First-principles data

monoclinic HfTaZr2Ti4Si8 (space group Cm, no. 8)
functional: DFT-PBEsol
density: 6.412 g/cm³
mean distance to the nearest neighbour: 2.506 Å
lattice constant a: 10.18 Å
lattice constant b: 7.380 Å
lattice constant c: 8.309 Å
β of the conventional cell: 127.4 °